Calculated properties

formula; symmetry; case; functional; remark; surface energy [J/m²]; observed
(112̄0) ordered Zr₀.₂₅Ti₀.₇₅N surface; R3̄m; 6.1-Å-thick slab; PBE; -; 2.6; -
(101̄0) AuCuSn₂ surface; P3̄m1; 11.0-Å-thick slab; optB88-vdW; doubtful: it includes the strain energy of another functional's geometry; 0.9; -
(010) TiSi surface; Cmmm; 8.4-Å-thick slab; PET-MAD-S 1.6 (machine-learned potential); -; 1.3; -
orthorhombic tridymite (SiO2); C2221; (110) surface, 13.1 Å film; PBEsol; -; 1.7; SiO2 (amorphous): mean surface energy 0.259 J/m² (296 K, surface enthalpy, dried precipitated silica gel, heat of solution calorimetry)
(001) TaSTe surface; I4̄m2; 10.4-Å-thick slab; PET-OMAD-S (machine-learned potential); doubtful; 0.4; -
(010) MoPt2-type VPt₂ surface; Immm; 5.7-Å-thick slab; PET-OMat-S (machine-learned potential); -; 2.5; -
Hf4CN; Cmmm; (010) surface, 7.5 Å film; SevenNet-l3i5 (machine-learned potential); -; 1.2; -
(112̄0) ZrRuN₂ surface; R3̄m; 10.0-Å-thick slab; PBEsol; doubtful: it includes the strain energy of another functional's geometry; 3.0; -
CaZrCo4Si4; C2/m; (010) surface, 5.7 Å film; r2SCAN; doubtful: it includes the strain energy of another functional's geometry; 2.3; -
(001) bcc In surface; -; 7.4-Å-thick slab; PBEsol; -; 0.5; In (I4/mmm): mean surface energy 0.63 J/m² (generally measured just below melting point)
ZrTi5N6; C2/m; (100) surface, 19.5 Å film; PET-OMat-S (machine-learned potential); -; 1.4; -
α-PbO2-type SnO2; Pbcn; (001) surface, 5.3 Å film; rigid-ion Morse (force field); -; 1.9; -
(101̄0) Ti₂AlC MAX phase surface; P6₃/mmc; 8.0-Å-thick slab; PBE; -; 2.5; -
HfZrN2; R-3m; (10-10) surface, 4.6 Å film; PBE; doubtful: it includes the strain energy of another functional's geometry; 2.6; -
(100) NbReGe₄ surface; C2/m; 8.3-Å-thick slab; PBEsol; -; 1.5; -
(110) NbAs surface; I4₁md; 7.3-Å-thick slab; PBE; doubtful: it includes the strain energy of another functional's geometry; 1.8; -
(001) LiGaO₂ surface; I4₁/amd; 8.5-Å-thick slab; PBEsol; -; 1.1; -
(0001) C40 TaSi₂ surface; P6₄22; 8.8-Å-thick slab; r2SCAN; doubtful: it includes the strain energy of another functional's geometry; 2.5; -
(110) FePt₂Ni surface; Pmmm; 8.6-Å-thick slab; PET-OMat-S (machine-learned potential); -; 1.7; -
VCoCu; Imm2; (010) surface, 10.5 Å film; PBE; doubtful: it includes the strain energy of another functional's geometry; 3.0; -
NiPt; P-6m2; (11-20) surface, 5.4 Å film; PET-OMat-S (machine-learned potential); -; 2.1; -
(100) AgCuS surface; Cmcm; 3.9-Å-thick slab; PBE; -; 0.3; -
SnMgO2; P21/m; (010) surface, 5.3 Å film; r2SCAN; doubtful: it includes the strain energy of another functional's geometry; 1.0; -
(001) NbS₂ surface; P4₂/mnm; 9.9-Å-thick slab; PBEsol; -; 0.9; -
Li4NiPdAs4; C2/m; (100) surface, 6.3 Å film; PBEsol; -; 0.3; -
(100) SnCd₂F₆ surface; I4/mmm; 7.9-Å-thick slab; PBE; -; 0.3; -
(010) In₂AlPAs₂ surface; Cm; 4.2-Å-thick slab; PBE; -; 0.5; -
(110) zinc-blende CuCl surface; F4̄3m; 7.5-Å-thick slab; PET-OMAD-S+D3(BJ) (machine-learned potential); -; 0.3; -
Cd4S3Se; Cm; (010) surface, 8.5 Å film; PBE+D3; -; 0.5; -
(100) PtCu surface; C2/m; 6.6-Å-thick slab; PET-MAD-S 1.6 (machine-learned potential); -; 2.0; -
(100) D023 ZrAl₃ surface; -; 4.0-Å-thick slab; r2SCAN+D3(BJ); -; 2.0; -
(001) WC surface; Cmcm; 8.9-Å-thick slab; PBEsol; -; 3.6; WC (P-6m2): mean surface energy 2.8 J/m²